Computed values

We ran DFT-PBEsol on cubic MoRuSi [F4̄3m] and found that its electronic density of states near the Fermi level (within about 0.2 eV) is 0.176 states/eV per atom and its average electron speed at the Fermi level is 3.645 10⁵ m/s.
When rock-salt scandium mononitride is calculated with LAK (remark: doubtful: it includes the strain energy of another functional's geometry), the formation energy is -2.11 eV per atom. In experiments on it, the formation enthalpy is -285 kJ/mol (298 K).
We ran DFT-PBEsol on tetragonal Sc₃Ga₂N₅ [I4/mmm] and found that its formation energy is -1.28 eV per atom.
We ran MACE-MPA-0 (machine-learned potential) on the (101̄0) face of hexagonal MgAu₂Al [P6₃/mmc] (thickness t = 7.6 Å) and found that its E_surf is 1.13 J m-2.
We ran WC on monoclinic Lu₂GeSiO₇ [Cm] (remark: doubtful: it includes the strain energy of another functional's geometry) and found that its formation energy is -3.00 eV per atom.
When V_F× (site 2 of 2) in tetragonal lithium hexafluorotitanate [P4₂/mnm] (36-atom supercell) is calculated with DFT-PBE, the total magnetic moment per cell is 1 μ_B and the maximum local spin moment is 0.306 μ_B.
When the (112̄0) face of trigonal HgCd₂S₂Se [P3m1] (thickness t = 8.5 Å) is calculated with DFT-r2SCAN, the ionization potential (IP) is 6.01 eV.
When the (1 1 0) face of tetragonal BaSrBiCl [P4/mmm] (thickness t = 13.2 Å) is calculated with PBE+D3(BJ) (remark: doubtful: it includes the strain energy of another functional's geometry), the E_surf is 0.34 J m-2.
We ran LDA+U on the (101̄0) face of B4 zinc(II) oxide (thickness t = 8.4 Å) (remark: doubtful: it includes the strain energy of another functional's geometry) and found that its E_surf is 1.15 J m-2.
We ran DFT-PBE on orthorhombic Pt₂GeSi [Pmma] and found that its lattice parameter along the a axis is 4.972 angstrom, its cell length b is 4.978 angstrom, its cell parameter along the c axis is 5.051 angstrom, its crystal density is 13.04 g cm⁻³, its ⟨dNN⟩ is 2.503 angstrom and its minimum interatomic distance is 2.498 angstrom.
We ran r2SCAN+SOC on the (1 0 0) face of MnP-type iridium monosilicide (thickness t = 11.1 Å) and found that its computed electronic band gap is 0.00 eV.
We ran PET-MAD-S 1.6 (machine-learned potential) on Cl substituting for S in Zr2N2S [C2/m] (under +2.4% of biaxial strain in the (11-20) plane, 1 in 7) and found that its energy of substitution is -0.29 eV.
When the (0001) face of hexagonal InAl₃ [P6₃/mmc] (thickness t = 10.3 Å) is calculated with RPBE (remark: doubtful), the electronic density of states near the Fermi level (within about 0.2 eV) is 0.555 states/eV per atom.
We ran DFT-PBE on O_N (next to 4 In and 2 Sc) in tetragonal Sc₂InN₃ [I4/mmm] (sublattice concentration 1/15) and found that its energy of substitution is -2.54 eV.
When a neutral O vacancy (next to 1 Hf and 2 Si) in HfSiO4 [Cmmm] (24-atom cell) is calculated with DFT-PBEsol, the mean outward displacement of first-shell atoms from the defect site is 0.335 angstrom and the maximum host-atom displacement is 0.503 angstrom.
We ran DFT-r2SCAN on Liᵢ× in rhombohedral CuAlTi₂O₆ [R3] (40-atom supercell) and found that its total magnetic moment per cell is 1 μ_B and its maximum local spin moment is 0.425 μ_B.
When Zn_Al in tetragonal AlGaAs₂ [P4/mmm] (sublattice concentration 1/8) is calculated with RPBE, the electronic density of states near the Fermi level (within about 0.4 eV) is 0.485 states/eV per atom.
When monoclinic Sc₃AlInN₅ [Cm] is calculated with PET-MAD-S 1.6 (machine-learned potential), the mean atomic volume is 11.0 Å^3/atom.
When the (1 1 0) face of monoclinic In₄AlN₅ [C2/m] (thickness t = 9.1 Å) is calculated with DFT-PBEsol, the workfunction is 4.73 eV.
When In_Hg in cubic SrHg [Pm3̄m] (sublattice concentration 1/16) is calculated with PET-OMAD-S (machine-learned potential), the energy of substitution is 0.28 eV.
When the (0 0 1) face of monoclinic CuAl₅ [P2/m] (thickness t = 20.0 Å) is calculated with DFT (LDA), the electronic density of states near the Fermi level (within about 0.2 eV) is 0.373 states/eV per atom.
When the (0 1 0) face of orthorhombic Ge₂N₂O [Cmc2₁] (thickness t = 11.6 Å) is calculated with PBE+D3 (remark: doubtful: it includes the strain energy of another functional's geometry), the E_surf is 1.58 J m-2.
When the (110) surface of chalcopyrite MgSnAs2 [I-42d] (6.5 Å film) is calculated with MACE-MPA-0 (machine-learned potential), the E_surf is 0.51 J m-2.
When the (0 1 0) face of potassium nitrate phase IV (thickness t = 7.9 Å) is calculated with MACE-MPA-0 (machine-learned potential), the E_surf is 0.32 J m-2.